DFT results

crystal; space group; theory; remark; highest Γ-point phonon frequency [cm^-1]
ScZr3; P4/mmm; GGA-PBEsol; without LO-TO splitting; 176